At the transition-state theory on HSE06-D3(BJ)//r2SCAN+rVV10 level, the reaction [C2H3O2]* + MoF6 → F* + [C2H3O2]MoF5 at a full inhibitor layer of acetic acid (bound by AcOH + OH* → C2H3O2* + H2O; 3.4 per nm²) on a-SiO₂ (4.1 OH/nm²) (1.45 nm² supercell, gas pressure 10 Pa) (remark: not checked against measurements; an unconfirmed saddle; one patch of a glass that a learned potential made; the slab has a lower form; with estimated vibrations) shows an Arrhenius parameter E_a for the rate constant from the adsorbed state at 400 °C of 1.56 eV, a log10(k/s⁻¹) from the adsorbed state at 400 °C of 1.5, a log10 of the back-reaction rate constant in s⁻¹ at 400 °C of -1.1 and a log10 of the probability of reaction per gas-surface collision at 400 °C of -14.8.
At the transition-state theory on r2SCAN+rVV10 level, the reaction Hf(NMe2)4 → C8H23HfN4* + H* (by C-H scission; Hf(NMe2)4 = tetrakis(dimethylamido)hafnium) at a full inhibitor layer of trimethoxy(phenyl)silane (bound by SiPh(OMe)3 → SiC9H13O3* + ½ H2; 1.3 per nm²) on clean W(110) (1.48 nm² supercell, gas pressure 10 Pa) (remark: not checked against measurements; with estimated vibrations) shows an Arrhenius parameter E_a for the rate constant from the adsorbed state at 250 °C of 0.60 eV, a log10 of the attempt frequency for reaction from the adsorbed state in s⁻¹ at 250 °C of 8.5, a log10(k/s⁻¹) from the adsorbed state at 250 °C of 2.7 and a log10 of the probability of reaction per gas-surface collision at 250 °C of -6.9.
According to transition-state theory on r2SCAN+rVV10, the reaction Ru(tmm)(CO)3 → Ru(tmm)(CO)2* + CO* (Ru(tmm)(CO)3 = tricarbonyl(trimethylenemethane)ruthenium) on Ru(0001), with a quarter layer of O in hcp hollows (2×2) (1.01 nm² cell, gas at 10 Pa) (remark: this method missed its lab check on sticking probabilities) has an Arrhenius parameter E_a for the rate constant from the adsorbed state at 250 °C of 0.57 eV, a log10 of the attempt frequency for reaction from the adsorbed state in s⁻¹ at 250 °C of 13.1, a log10(k/s⁻¹) from the adsorbed state at 250 °C of 7.6, a log10 of the back-reaction rate constant in s⁻¹ at 250 °C of 6.5 and a log10(r_fwd / s⁻¹) per site at 250 °C, reverse reaction neglected of 4.2.
According to transition-state theory on optB88-vdW//r2SCAN+rVV10, the reaction N-H* + HfCp(NMe2)3 → N-Hf(C5H5)(NMe2)2* + HNMe2 (HfCp(NMe2)3 = (cyclopentadienyl)tris(dimethylamido)hafnium) at a full inhibitor layer of acetic acid (bound by AcOH + NH2* → C2H3O2* + NH3; 4.3 per nm²), less one molecule per cell, on amorphous Si₃N₄, surface groups: 4.3 NH₂/nm² + 4.3 NH/nm² (1.16 nm² supercell, gas pressure 10 Pa) (remark: not checked against measurements; its edge-sharing tetrahedra may be unusually reactive; one patch of a glass that a learned potential made; the slab has a lower form; with estimated vibrations) has an Arrhenius parameter E_a for the rate constant from the adsorbed state at 250 °C of 1.41 eV, a log10(k/s⁻¹) from the adsorbed state at 250 °C of -3.2, a log10 of the back-reaction rate constant in s⁻¹ at 250 °C of 8.0 and a log10 of the probability of reaction per gas-surface collision at 250 °C of -12.3.
At the transition-state theory on optB88-vdW//r2SCAN+rVV10 level, the reaction O-H* + Hf(NEtMe)4 → O-Hf(NEtMe)3* + HNEtMe (Hf(NEtMe)4 = tetrakis(ethylmethylamido)hafnium) at a full inhibitor layer of (dimethylamino)trimethylsilane (bound by SiMe3(NMe2) + H* → SiC3H9* + C2H7N; 2.5 per nm²), less one molecule per cell, on a-HfO₂ (6.7 OH/nm²) (1.19 nm² supercell, gas pressure 10 Pa) (remark: not checked against measurements; crowded by its periodic images; one patch of a glass that a learned potential made; the top may be a constrained point on the way into the layer; with estimated vibrations) shows an Arrhenius parameter E_a for the rate constant from the adsorbed state at 250 °C of 0.77 eV and a log10(k/s⁻¹) from the adsorbed state at 250 °C of 0.7.
According to transition-state theory on optB88-vdW//r2SCAN+rVV10, the reaction O-H* + MoOF4 → O-MoOF3* + HF at a full inhibitor layer of acetylacetone (enol) (bound by Hacac + OH* → C5H7O2* + H2O; 3.6 per nm²), less one molecule per cell, on amorphous Al2O3 with 7.2 OH per nm² (1.11 nm² cell, gas at 10 Pa) (remark: not checked against measurements; from a constrained structure, not a true saddle; one patch of a glass that a learned potential made; the slab has a lower form; the top may be a constrained point on the way into the layer; with estimated vibrations) has an Arrhenius parameter E_a for the rate constant from the adsorbed state at 400 °C of 0.71 eV, a log10(k/s⁻¹) from the adsorbed state at 400 °C of 7.9, a log10 of the back-reaction rate constant in s⁻¹ at 400 °C of 5.1 and a log10 of the probability of reaction per gas-surface collision at 400 °C of -1.5.